{"compound": "hexagonal PdTiSi(10-10)", "space_group": "#189", "system": "thickness t = 3.7 Å", "method": "r²SCAN", "work function [eV]": 4.44}
{"compound": "orthorhombic CoTi(100)", "space_group": "#62", "system": "thickness t = 7.8 Å", "method": "HISS", "work function [eV]": 3.46}